Computed values

PW91 gives neutral boron in an interstitial position in MoN (molybdenum mononitride) (P6_3/mmc) (N-rich case, periodic cell with 32 atoms) (remark: doubtful: it includes the strain energy of another functional's geometry) a defect formation energy of 4.28 eV.
PET-OMat-S (machine-learned potential) predicts that a neutral nitrogen vacancy (site 3 of 4) in InGa3N4 (P3m1) (32-atom cell, chemical potentials of the pure elements) has a defect formation energy of 2.73 eV.
SevenNet-l3i5 (machine-learned potential) gives a neutral germanium vacancy (site 1 of 3) in Ge3Si5 (Pm) (Ge-rich case, periodic cell with 32 atoms) (remark: doubtful: a label or description may not fit the structure that was computed) a defect formation energy of 2.03 eV.
PBE predicts that a neutral nitrogen vacancy (site 2 of 2) in Hf2ZrCN2 (Imm2) (30-atom cell, chemical potentials of the pure elements) has a defect formation energy of 3.27 eV.
r2SCAN gives a neutral Pb interstitial in Na2MgPb (P63/mmc) (32-atom cell, from the pure elements) a defect formation energy of 0.91 eV.
PET-MAD-S 1.6 (machine-learned potential) predicts that a neutral selenium vacancy (site 5 of 6) in TiMoSSe3 (P3m1) (36-atom cell, chemical potentials of the pure elements) (remark: doubtful: it includes the strain energy of another functional's geometry) has a defect formation energy of 2.60 eV.
PBE predicts that a neutral rubidium vacancy (site 1 of 2) in 6H-rubidium magnesium fluoride (30-atom cell, chemical potentials of the pure elements) (remark: doubtful: it includes the strain energy of another functional's geometry) has a defect formation energy of 6.22 eV.
SevenNet-0 (machine-learned potential) gives neutral oxygen in an interstitial position in hexagonal rhenium diboride (Re-rich case, periodic cell with 54 atoms) a defect formation energy of 3.39 eV.